According to r²SCAN, orthorhombic SnGe2 in Imma, No. 74 has a unit cell dimension a of 4.205 angstrom, a length of lattice vector b of 12.71 angstrom, a c lattice constant of 5.992 angstrom, a mass density of 5.475 g/cm3, a mean nearest-neighbour distance of 2.529 angstrom and a smallest separation between two non-hydrogen atoms of 2.469 angstrom. According to PBEsol, Fe substituting for Ru (next to 4 Mo, 4 Ni and 4 Ru) in MoRu4Ni3 in Pmm2 (1 in 16) has a unit cell dimension a of 2.667 angstrom, a length of lattice vector b of 8.329 angstrom, a c lattice constant of 4.488 angstrom, an average of the 12 shortest interatomic distances from the doping site of 2.586 angstrom and a per-atom volume change ΔV/V_0 of -0.778 %. According to r²SCAN, substitutional arsenic on the phosphorus site (As(P)) in monoclinic K3CaHP2O8 in C2/m, No. 12 (1 of 8 replaced) has a unit cell dimension a of 9.920 angstrom, a length of lattice vector b of 5.746 angstrom, a c lattice constant of 7.431 angstrom, an average of the 4 shortest interatomic distances from the doping site of 1.687 angstrom and a per-atom volume change ΔV/V_0 of 1.263 %. According to r²SCAN, hexagonal ZrNiAuAl in P-6m2, No. 187 has a unit cell dimension a of 4.254 angstrom and a c lattice constant of 8.388 angstrom. At the r²SCAN level, substitutional gold on the molybdenum site (Au(Mo)) in beta-MoSi2 (1 of 9 replaced) shows a unit cell dimension a of 4.621 angstrom, a c lattice constant of 6.603 angstrom, an average of the 10 shortest interatomic distances from the doping site of 2.691 angstrom and a per-atom volume change ΔV/V_0 of 2.536 %. At the r²SCAN level, tetragonal Nb5CrMn4 in P4/mmm, No. 123 shows a unit cell dimension a of 3.060 angstrom, a c lattice constant of 15.33 angstrom, a mass density of 8.519 g/cm3, a mean nearest-neighbour distance of 2.648 angstrom and a closest atom–atom distance of 2.643 angstrom. At the r²SCAN level, Mo substituting for Bi in Ca2BiO4 in I41/amd (1 in 4) shows a unit cell dimension a of 6.757 angstrom, a c lattice constant of 9.637 angstrom, an average of the 4 shortest interatomic distances from the doping site of 1.783 angstrom and a per-atom volume change ΔV/V_0 of 1.005 %. According to r²SCAN, substitutional germanium on the tin site (Ge(Sn)) in trigonal Pb5SnS5Se in P3m1, No. 156 (1 of 4 replaced) has a unit cell dimension a of 4.235 angstrom, a c lattice constant of 20.69 angstrom, an average of the 6 shortest interatomic distances from the doping site of 2.888 angstrom and a per-atom volume change ΔV/V_0 of -0.036 %.